With MS-B86bl, we obtain for SrMg$_6$AlIn (P4mm) an E$_f$ of -0.12 eV per atom.